Simulation summary

We ran PET-OMat-S+D3(BJ) (machine-learned potential) on tetragonal strontium gallium aluminum selenide SrGaAlSe4 (101) (P4/nbm, No. 125) (4.8 Å film) and found that its surface energy σ is 0.4 J/m2.

When the (110) surface plane of tetragonal ScNbCo2 intermetallic (P4/mmm, No. 123) (4.3 Å film) is calculated with LDA (remark: doubtful: it includes the strain energy of another functional's geometry), the surface energy σ is 1.9 J/m2.

When the (100) surface plane of tetragonal Mn3Ni intermetallic (I4/mmm, No. 139) (8.7 Å film) is calculated with PET-OMat-S (machine-learned potential), the surface energy σ is 2.4 J/m2.

We ran optB88-vdW on the (001) surface of Ti2NbPd8 (C2/m) (6.0 Å film) (remark: doubtful: it includes the strain energy of another functional's geometry) and found that its surface energy σ is 2.0 J/m2.

When the (100) surface plane of tetragonal AgAl intermetallic (P4/nmm, No. 129) (5.7 Å film) is calculated with EAM (force field), the surface energy σ is 1.1 J/m2.

When the (010) surface of KTlCu2Cl4 (I222) (18.4 Å film) is calculated with PBEsol, the surface energy σ is 0.2 J/m2.

When the (10-10) surface of Cu11Al (P-62m) (3.8 Å film) is calculated with EAM (force field), the surface energy σ is 1.5 J/m2.

When the (11-20) surface of LiGeBiTe3 (P3m1) (8.5 Å film) is calculated with HSE06, the surface energy σ is 0.2 J/m2.

When the (110) surface of TiMnPtAl (F-43m) (6.3 Å film) is calculated with MACE-MPA-0 (machine-learned potential), the surface energy σ is 1.8 J/m2.

We ran r2SCAN on the (100) surface plane of monoclinic Ta2PtPd4 intermetallic (C2/m, No. 12) (13.3 Å film) and found that its surface energy σ is 2.2 J/m2.

When rhombohedral indium gold antimonide InAu2Sb (11-20) (R-3m, No. 166) (10.4 Å film) is calculated with PET-OMAD-S (machine-learned potential) (remark: doubtful: the cell's symmetry or starting geometry may have kept it from a lower structure), the surface energy σ is 0.6 J/m2.

When the (100) surface plane of tetragonal Ta4Rh5 intermetallic (I4/mmm, No. 139) (16.8 Å film) is calculated with r2SCAN, the surface energy σ is 2.8 J/m2.